Simulation summary

According to PBEsol on HSE06 geometries, Au on Ga's site in zinc-blende GaP (F-43m) (charge +1, spin 3/2, about Td symmetry, nucleus: P with 4 Ga at 2.36 to 2.37 Å, 5.95 Å from the atom with the most spin, mean of 12 alike) (remark: the ground state is unsure; a mean over unlike nuclei or directions; not a gapped ground state in this method; the isotropic part lacks core polarization; in a test radical the isotropic part was over 25% off the all-electron value) has a ³¹P Fermi contact hyperfine constant of 10.5 MHz and a ³¹P anisotropic hyperfine coupling constant b (A∥ = a + 2b) of 4.87 MHz.